MoI(ads) → Mo(ads) + I(ads) on Si-covered Mo(110) (14.3 Si atoms/nm²), in-plane cell area 1.12 nm²
functional: harmonic transition-state theory on rev-vdW-DF2
remark: this method missed its lab check on clean surfaces' barriers; the surface itself rearranges; the layer rearranges into a higher form than its reference, and a lower one may exist
log10 of the reverse rate constant in s⁻¹ at 300 °C, per site at unit coverages: 13.1